Computed values

[DFT (PBEsol)] zirconium orthogermanate [I41/amd], (001) in-plane biaxial strain of -1%: elastic strain energy = 2.571 meV per atom, average in-plane stress (σ_xx + σ_yy)/2 (tensile > 0) = -3.560 GPa
[Tersoff (force field)] zinc-blende Si0.5Ge0.5, under uniaxial strain of +2.25% in the [110] direction, other dimensions fixed: elastic strain energy = 5.580 meV per atom, uniaxial stress (+ tensile, − compressive) = 3.688 GPa
[PET-OMAD-S+D3(BJ) (machine-learned potential)] AlN [Fm-3m], -1% biaxial strain in the (110) plane: elastic strain energy = 3.628 meV per atom, average in-plane stress (σ_xx + σ_yy)/2 (tensile > 0) = -7.213 GPa
[GFN1-xTB (tight binding)] h-BN [P63/mmc], +1.5% shear strain between [1-100] and [0001]: elastic strain energy = 0.002 meV per atom, τ_shear = 0.005 GPa
[r2SCAN meta-GGA] Li3TaO4 [C2/m], -3% biaxial strain in the (001) plane: elastic strain energy = 13.92 meV per atom, average in-plane stress (σ_xx + σ_yy)/2 (tensile > 0) = -8.286 GPa
[PET-MAD-S 1.6 (machine-learned potential)] scheelite-type strontium molybdate(VI), (100) in-plane biaxial strain of +3%: elastic strain energy = 8.147 meV per atom, average in-plane stress (σ_xx + σ_yy)/2 (tensile > 0) = 2.932 GPa
[r2SCAN+D3(BJ)-ATM] In4N2PSb [P3m1], (0001) in-plane biaxial strain of -3% (remark: doubtful): elastic strain energy = 14.73 meV per atom
[r2SCAN+D3(BJ)-ATM] Sr3Ca3SnS8 [R-3m], under uniaxial strain of +3% in the [11-20] direction, other dimensions fixed: elastic strain energy = 6.389 meV per atom, uniaxial stress (+ tensile, − compressive) = 2.554 GPa